Computed values

rev-vdW-DF2 gives a 5-atom Zn cluster on bare β-Si3N4(0001) (lowest form found, unreacted with the surface) (remark: the same calculation in r2SCAN+rVV10 missed its lab check; the intact adatom is only metastable; the surface is metastable, as it has a lower form) a binding energy per atom against isolated adatoms (positive if bound) of 0.15 eV and an energy to detach one atom as an isolated adatom of 0.20 eV.
r²SCAN+rVV10 gives a 2-atom Zn cluster on bare MgO(100) (lowest form found, unreacted with the surface) (remark: this method missed its lab check) a binding energy per atom against isolated adatoms (positive if bound) of 0.05 eV, an energy to detach one atom as an isolated adatom of 0.10 eV, an energy per atom relative to the bulk metal of 1.34 eV and a binding energy per atom against free atoms (positive if bound) of 0.35 eV.
PBEsol gives a 2-atom Zn cluster on α-cristobalite SiO2(101) at 4.9 F nm⁻² (most stable configuration found, no reaction with the surface) (remark: the same calculation in r2SCAN+rVV10 missed its lab check) a binding energy per atom against isolated adatoms (positive if bound) of 0.06 eV, an energy to detach one atom as an isolated adatom of 0.12 eV, an energy per atom relative to the bulk metal of 1.49 eV and a binding energy per atom against free atoms (positive if bound) of 0.09 eV.
rev-vdW-DF2 predicts that In5 cluster adsorbed on monolayer MoTe2 (most stable configuration found, no reaction with the surface) (remark: the same calculation in r2SCAN+rVV10 missed its lab check) has a binding energy per atom against isolated adatoms (positive if bound) of 0.52 eV, an energy to detach one atom as an isolated adatom of 0.54 eV, a binding energy per atom against free atoms (positive if bound) of 1.70 eV and an energy to split into adsorbed clusters of 3 and 2 atoms of 1.33 eV.
r²SCAN+rVV10 predicts that a 3-atom Pd cluster on the bare NiAl(110) surface (most stable configuration found, no reaction with the surface) (remark: this method missed its lab check) has a binding energy per atom against isolated adatoms (positive if bound) of 0.09 eV, an energy to detach one atom as an isolated adatom of 0.17 eV and a binding energy per atom against free atoms (positive if bound) of 4.31 eV.
HSE06+D3(BJ)//r²SCAN+rVV10 gives Re4 cluster adsorbed on monolayer MoSe2 (most stable configuration found, no reaction with the surface) (remark: the same calculation in r2SCAN+rVV10 missed its lab check; rests on an intact structure that is metastable against reacting with the surface) a binding energy per atom against isolated adatoms (positive if bound) of 2.33 eV, a binding energy per atom against free atoms (positive if bound) of 3.57 eV and an energy to split into adsorbed clusters of 2 and 2 atoms of 3.95 eV.
r²SCAN+rVV10 gives a 4-atom Al cluster on the bare TaC(100) surface (most stable configuration found, no reaction with the surface) (remark: this method missed its lab check) a binding energy per atom against isolated adatoms (positive if bound) of 0.32 eV, an energy to detach one atom as an isolated adatom of 0.49 eV, an energy per atom relative to the bulk metal of 0.07 eV, a binding energy per atom against free atoms (positive if bound) of 3.67 eV and an energy to split into adsorbed clusters of 2 and 2 atoms of 0.22 eV.
r²SCAN+rVV10 predicts that Bi4 cluster on freestanding monolayer MoS2 with one in 16 top S atoms missing (most stable configuration found, no reaction with the surface) (remark: this method missed its lab check; each separated part has a vacancy of its own) has a binding energy per atom against isolated adatoms (positive if bound) of -0.66 eV, an energy to detach one atom as an isolated adatom of 0.03 eV and an energy to split into adsorbed clusters of 2 and 2 atoms of 1.34 eV.
RPBE gives a 4-atom Nb cluster on the bare RuAl(110) surface (most stable configuration found, no reaction with the surface) (remark: the same calculation in r2SCAN+rVV10 missed its lab check) a binding energy per atom against isolated adatoms (positive if bound) of 0.00 eV, an energy to detach one atom as an isolated adatom of 0.13 eV, an energy per atom relative to the bulk metal of 0.51 eV, a binding energy per atom against free atoms (positive if bound) of 5.87 eV and an energy to split into adsorbed clusters of 2 and 2 atoms of 0.97 eV.
rev-vdW-DF2 predicts that an adsorbed Mo4 cluster on the basal plane of monolayer 1T-SnS2 (most stable configuration found, no reaction with the surface) (remark: the same calculation in r2SCAN+rVV10 missed its lab check; rests on an intact structure that is metastable against reacting with the surface; a cluster reacted with the surface in this method; the flat form isn't level) has a binding energy per atom against isolated adatoms (positive if bound) of -0.51 eV.
r²SCAN+rVV10 gives a 4-atom Mo cluster on hydroxylated monoclinic HfO2(-111), with 2.3 terminal OH and 2.3 bridging OH per nm² (most stable configuration found, no reaction with the surface) (remark: this method missed its lab check; the intact adatom is only metastable; rests on an intact structure that is metastable against reacting with the surface) a binding energy per atom against isolated adatoms (positive if bound) of 1.90 eV.
PBEsol predicts that a 3-atom Zn cluster on bare GaN(10-10) (lowest form found, unreacted with the surface) (remark: the same calculation in r2SCAN+rVV10 missed its lab check; the flat form isn't level) has a binding energy per atom against isolated adatoms (positive if bound) of 0.07 eV, an energy to detach one atom as an isolated adatom of 0.18 eV, an energy per atom relative to the bulk metal of 0.49 eV and a binding energy per atom against free atoms (positive if bound) of 1.09 eV.
r²SCAN+rVV10 gives Pd cluster with 3 atoms on Pt(111) (most stable configuration found, no reaction with the surface) (remark: this method missed its lab check; the program warned about an electronic state) a binding energy per atom against isolated adatoms (positive if bound) of 0.15 eV, an energy to detach one atom as an isolated adatom of 0.31 eV and a binding energy per atom against free atoms (positive if bound) of 3.93 eV.
rev-vdW-DF2 predicts that a 3-atom Ir cluster on bare Ge(100), with buckled dimers (p(2×2)) (lowest form found, including any reaction with the surface) (remark: the same calculation in r2SCAN+rVV10 missed its lab check; may include a change of the surface itself; an atom lies within the surface; the lowest form lies wholly beneath the top layer; it reacts with the surface, and a lower structure may well be missing) has a binding energy per atom against isolated adatoms (positive if bound) of 0.36 eV.
r²SCAN+rVV10 gives a 2-atom Sn cluster on bare C54-TiSi2(001) (most stable configuration found, no reaction with the surface) (remark: this method missed its lab check; the thin slab distorts; the surface is metastable, as it has a lower form) a binding energy per atom against isolated adatoms (positive if bound) of -0.08 eV, an energy to detach one atom as an isolated adatom of -0.15 eV and a binding energy per atom against free atoms (positive if bound) of 4.03 eV.
PBEsol gives a 5-atom Sn cluster on the bare TiC(100) surface (most stable configuration found, no reaction with the surface) (remark: the same calculation in r2SCAN+rVV10 missed its lab check; a larger cell may hold a lower, longer shape) a binding energy per atom against isolated adatoms (positive if bound) of 0.94 eV, an energy to detach one atom as an isolated adatom of 0.84 eV and an energy to split into adsorbed clusters of 3 and 2 atoms of 0.98 eV.
PBEsol gives a 4-atom Zn cluster on graphene (lowest form found, unreacted with the surface) (remark: the same calculation in r2SCAN+rVV10 missed its lab check) a binding energy per atom against isolated adatoms (positive if bound) of 0.37 eV, an energy to detach one atom as an isolated adatom of 0.91 eV, an energy per atom relative to the bulk metal of 1.16 eV, a binding energy per atom against free atoms (positive if bound) of 0.42 eV and an energy to split into adsorbed clusters of 2 and 2 atoms of 1.23 eV.
rev-vdW-DF2 predicts that a 6-atom Ru cluster on bare rutile TiO2(110) (lowest form found, unreacted with the surface) (remark: the same calculation in r2SCAN+rVV10 missed its lab check; the intact adatom is only metastable; depends on the slab's thickness) has a binding energy per atom against isolated adatoms (positive if bound) of 1.92 eV and an energy to detach one atom as an isolated adatom of 3.18 eV.
RPBE predicts that Rh cluster with 3 atoms on Al(111) (best structure found, including reacted configurations) (remark: the same calculation in r2SCAN+rVV10 missed its lab check; it reacts with the surface, and a lower structure may well be missing) has a binding energy per atom against isolated adatoms (positive if bound) of 0.39 eV.